Computed values

At the r²SCAN level, a Cu contact on InAlP2(110) shows an interfacial energy γ of 1.03 J/m^2.

According to r²SCAN, a TaSi2 contact on SiGe(110) has an interfacial energy γ of 1.61 J/m^2.

According to r²SCAN, Be on InP(110) has an interfacial energy γ of 1.63 J/m^2.

At the r²SCAN level, PtSi on Si(001) shows an interfacial energy γ of 0.825 J/m^2.

At the r²SCAN level, a Pt contact on BeTe(001) shows an interfacial energy γ of -0.762 J/m^2.

At the r²SCAN level, a NiSi2 contact on ZnSe(001) shows an interfacial energy γ of 0.491 J/m^2.

According to r²SCAN, a Sc3Si5 contact on AlP(110) has an interfacial energy γ of 0.328 J/m^2.

At the r²SCAN level, a Ho contact on GaAs(001) shows an interfacial energy γ of -3.41 J/m^2.